Crystal & Space group & Case & Method & Remark & ΔE$_{sub}$ [eV] \\
\hline
intermetallic Zr$_{3}$Pd$_{2}$Al & P4/mmm, No. 123 & tantalum replacing zirconium (next to 4 Al, 4 Pd and 4 Zr), substitution level 1/12 & vdW-DF3-opt2 & doubtful: it includes the strain energy of another functional's geometry & 0.80 \\
CdHg3STe3 & Pmm2 & Ga substituting for Cd, 1 in 4 & r²SCAN+D4 & doubtful: it includes the strain energy of another functional's geometry & 0.66 \\
In2Ga2S3Te & P3m1 & I substituting for S (site 1 of 3), 1 in 12 & r²SCAN+D3(BJ) & doubtful & 1.43 \\
CuInSiTe4 & I-4 & Zn substituting for In, 1 in 5 & r²SCAN & - & 0.45 \\
Ga5AlP5As & P3m1 & Sn substituting for P (site 1 of 5), 1 in 15 & r²SCAN & - & 2.26 \\
intermetallic MgTaPd$_{6}$ & P4/mmm, No. 123 & indium replacing magnesium, substitution level 1/4 & r²SCAN & - & -0.12 \\
magnesium cadmium zinc oxide MgCd$_{2}$Zn$_{3}$O$_{6}$ & Pm, No. 6 & indium replacing cadmium (site 1 of 2), substitution level 1/4 & r²SCAN+D4 & - & -0.72 \\
Sc6Al2CO & Fm-3m & Zn substituting for Al, 1 in 8 & PBEsol & - & 0.45 \\
monoclinic Pt$_{3}$Si & - & arsenic replacing silicon, substitution level 1/8 & r²SCAN+SOC & doubtful: it includes the strain energy of another functional's geometry & 1.82 \\
titanium vanadium indium carbide TiVInC & P-3m1, No. 164 & tin replacing indium, substitution level 1/8 & HSE06 & - & -0.05 \\
intermetallic Mn$_{3}$Co$_{7}$Pt$_{2}$ & Pm, No. 6 & nickel replacing cobalt (site 2 of 4), substitution level 1/14 & N12 & doubtful: it includes the strain energy of another functional's geometry & -0.10 \\
chalcopyrite CdSiAs2 & I-42d & Pd substituting for Si, 1 in 8 & optB88-vdW & doubtful: it includes the strain energy of another functional's geometry & 1.49 \\
barium hafnium tantalum oxide Ba$_{2}$HfTaO$_{6}$ & Fm-3m, No. 225 & potassium replacing barium, substitution level 1/8 & HSE06 & - & 0.34 \\
C3 Ge6 Si5 & Cm, No. 8 & nitrogen replacing carbon (next to 4 Ge), substitution level 1/6 & r²SCAN & - & -0.11 \\
In4TeS3 & Pm & Bi substituting for Te, 1 in 4 & HSE06 & doubtful: it includes the strain energy of another functional's geometry & 1.99 \\
Ba4IrO6 & R-3c & K substituting for Ba (8-fold site), 1 in 16 & r²SCAN+rVV10 & doubtful: it includes the strain energy of another functional's geometry & 2.58 \\